crystal, symmetry, case, theory, remark, surface energy [J/m²]
sodium yttrium bromide (Na₃YBr₆), P2₁/c, (011)-oriented surface, r²SCAN, -, 0.2
ZrTe2Br5, C2/m, (100) surface, r²SCAN+rVV10, -, 0.1
potassium copper selenide (KCu₃Se₂), P3̄m1, (0001)-oriented surface, r²SCAN+rVV10, may be polar, 0.7
GaSbS₄, I4̄, (121)-oriented surface, r²SCAN+rVV10, may be polar, 0.4